DFT results

* V5Ag (Cmmm): HSE06 hybrid DFT calculated energy band gap 0.00 eV
* SrLaCu2P2 (P-3m1): r2SCAN meta-GGA formation energy from the elements -1.05 eV per atom